[transition-state theory on rev-vdW-DF2//r²SCAN+rVV10 (no better than guessing on published processes)] clean Ru(0001) surface versus an a-SiO2 surface with 4.1 OH groups per nm², initial uptake of RuO4 after the inhibitor aniline (100 Pa; a layer with a one-molecule gap in each cell wherever it stays), p_precursor = 10 Pa (remark: this method missed its lab check on sticking probabilities; first steps on ideal surfaces, not a film's selectivity; one patch of a glass that a learned potential made; the limits are for a further step that takes 1 s or no time; the slab has a lower form; this approach missed its lab check on selectivity; uptake on Ru(0001) may be too high): lower bound on log10(r_uptake on Ru(0001) / r_uptake on SiO2) at 150 °C = 12.2, lower bound on log10(r_uptake on Ru(0001) / r_uptake on SiO2) at 250 °C = 10.7, lower bound on log10(r_uptake on Ru(0001) / r_uptake on SiO2) at 350 °C = 9.6, upper limit of log10(R_Ru(0001)/R_SiO2) for uptake at 150 °C = 24.7, upper limit of log10(R_Ru(0001)/R_SiO2) for uptake at 250 °C = 23.1, upper limit of log10(R_Ru(0001)/R_SiO2) for uptake at 350 °C = 21.9